Simulation summary

HgCs2OH in P21/m, #11 by r²SCAN+rVV10 -> electrons per atom (filled shells, H 1s) 0.3, band centre from the Fermi level (filled shells, H 1s) -7.19 eV